First-principles data

Task: estimate the AM05 result for the lanthanum scandium oxide La3ScO6 (R3, rhombohedral) (remark: doubtful).
Answer: direction-averaged hole mass mh (harmonic mean) 1.957 m0

Q: What does AM05 give for KYCdAs2 (Cmc21)?
A: The direction-averaged hole mass mh (harmonic mean) is 0.362 m0.

Task: estimate the DFT (r2SCAN) result for a nanosheet of BN (P-6m2, hexagonal) (5L).
Answer: direction-averaged hole mass mh (harmonic mean) 2.578 m0

Q: What does DFT (LDA) give for Cd6ZnMgS3Se5 (Cm, monoclinic)?
A: The direction-averaged hole mass mh (harmonic mean) is 0.296 m0 and the mixing energy relative to Mg2Cd6S3Se5 and Zn2Cd6S3Se5 in the Cm structure is -2.669 meV atom⁻¹.